Simulation summary

Al3In5Sb8 [Cm], neutral indium vacancy (site 1 of 5), supercell of 48 atoms / DFT-r2SCAN (remark: doubtful: the moment doesn't fit the electron count, so bands are partly filled on this k-mesh) / net spin moment of the cell 1.128 μB / largest spin moment on one atom 0.311 μB
CrBaSeO6 [C2], neutral neon interstitial defect, supercell of 27 atoms / TASK / net spin moment of the cell 6.011 μB / largest spin moment on one atom 2.271 μB
Al3InP4 [P-4m2], tin incorporated on the indium sublattice, substituted fraction x = 1/4 / DFT-PBEsol (remark: doubtful) / net spin moment of the cell 0.401 μB / largest spin moment on one atom 0.044 μB
kesterite SnZnCu2Se4, iodine incorporated on the selenium sublattice, substituted fraction x = 1/20 / DFT-HSE06 (remark: doubtful) / net spin moment of the cell 0.250 μB / largest spin moment on one atom 0.056 μB
CdZn4O5 [I-4m2], Cu substituting for Zn (site 1 of 2), 1 in 20 / r2SCAN+rVV10 / net spin moment of the cell 1 μB / largest spin moment on one atom 0.659 μB
Cd3LiRbO4 [Cm], neutral lithium-on-cadmium antisite defect (site 3 of 3), supercell of 27 atoms / PBEsol+D3 / net spin moment of the cell 1 μB / largest spin moment on one atom 0.329 μB
LiNbO3-type ZnGeO3 [R3c], Ni substituting for Zn, 1 in 8 / optPBE-vdW / net spin moment of the cell 1.999 μB / largest spin moment on one atom 1.547 μB
KPO2F2 [Pnma], silicon incorporated on the phosphorus sublattice, substituted fraction x = 1/4 / DFT-r2SCAN / net spin moment of the cell 1 μB / largest spin moment on one atom 0.414 μB
NbTaK2O6 [I4mm], hafnium incorporated on the niobium sublattice, substituted fraction x = 1/4 / PBEsol+U (remark: doubtful) / net spin moment of the cell 0.408 μB / largest spin moment on one atom 0.025 μB
AgKSiF6 [P312], neutral oxygen interstitial defect, supercell of 27 atoms / PBEsol+SOC / net spin moment of the cell 1.978 μB / largest spin moment on one atom 0.864 μB / largest orbital moment on one atom, in size 0.469 μB
NiFrBr3 [P6_3/mmc], neutral nickel-on-bromine antisite defect, supercell of 30 atoms / DFT-PBEsol / net spin moment of the cell 11 μB / largest spin moment on one atom 1.357 μB
PtS [P4_2/m], molybdenum incorporated on the platinum sublattice (site 3 of 3), substituted fraction x = 1/16 / rVV10 / net spin moment of the cell 3.925 μB / largest spin moment on one atom 2.600 μB